Q: What does DFT-r2SCAN give for SrCaY2Co2Ru2Si4 (P4mm) (remark: the magnetic order is undecided)?
A: The largest local moment is 0.91 μ_B, the magnetization is 0.08 T, the absolute spin polarisation at the Fermi level is 4 % and the energy of the lowest non-ferromagnetic order relative to the ferromagnetic state is 0.0 meV per magnetic atom.

Task: estimate the DFT-r2SCAN result for Sc2Ti5Al13 (P4/mmm) (remark: the magnetic order is undecided).
Answer: net magnetization 0.00 Bohr magnetons per atom

Q: What does r2SCAN+rVV10 give for Ba2CaB2N4 (Cmmm)?
A: The ρ_calc is 4.24 g/cm3, the energy relative to the most stable decomposition products is 10 meV per atom and the E_coh is 5.58 eV atom⁻¹.

Task: estimate the r2SCAN+D4 result for GaSiTe (R-3m).
Answer: net magnetization 0.00 Bohr magnetons per atom

Q: What does DFT-r2SCAN give for Hf2Au (P63/mmc)?
A: The net magnetization is 0.00 Bohr magnetons per atom.

Q: What does the study of adsorption in HSE06 (starting from r2SCAN's structures) give for Sc5Hf5C2N8(100) (Cmmm)?
A: The HSE06 adsorption energy of H is -0.07 eV.

Q: What does DFT-r2SCAN give for K2Ir3Ge2As (Cmcm)?
A: The ρ_calc is 8.03 g/cm3, the E_coh is 4.62 eV atom⁻¹ and the Fermi-level density of states is 0.169 per eV per atom.

Q: What does DFT-r2SCAN give for Ta5N6(0001) (P63/mcm) (slab: large)?
A: The adsorption energy E_ads of H at the r2SCAN level is -1.61 eV, the adsorption energy E_ads of N at the r2SCAN level is 0.02 eV and the hydrogen adsorption energy minus nitrogen adsorption energy with the r2SCAN meta-GGA functional is -1.63 eV.

Q: What does HSE06+D3 give for Ge3Se5F2 (C2221)?
A: The calculated Eg^dir is 2.71 eV, the calculated Eg (with SOC) is 2.53 eV, the ρ_calc is 4.63 g/cm3 and the energy relative to the most stable decomposition products is 20 meV per atom.

Task: estimate the DFT-r2SCAN result for Mg3Pt (Pm-3m).
Answer: ρ_calc 6.31 g/cm3, energy relative to the most stable decomposition products 117 meV per atom, E_coh 3.21 eV atom⁻¹ and Fermi-level density of states 0.31 per eV per atom

Task: estimate the r2SCAN+rVV10 result for Y5Zr2BCl12 (P-1).
Answer: net magnetization 0.00 Bohr magnetons per atom

Task: estimate the DFT-r2SCAN result for LiCuMgSiS4 (I-4).
Answer: average volume per atom 19.4 Å³/atom